Calculated properties

ZrTi5Pt4Ni2 (space group Pm) / HSE06 (remark: doubtful: it includes the strain energy of another functional's geometry) / energy of mixing from Ti3Pt2Ni and Zr3Pt2Ni in the P21/m structure: 8.968 meV/atom